Simulation summary

- W2MoSi6 (C2/m), -1.2% uniaxial strain along [001]: DFT-PBE density of states within about 0.2 eV of the Fermi energy 0.093 states/eV per atom, energy difference ΔE with respect to the unstrained lattice 2.426 meV/atom, axial stress under uniaxial loading (tensile positive) -4.500 GPa
- hexagonal ScAg2 (P6/mmm), P = 3 GPa: vdW-DF-cx density of states within about 0.2 eV of the Fermi energy 0.932 states/eV per atom, mean magnitude of the group velocity on the Fermi surface 4.126 10⁵ m/s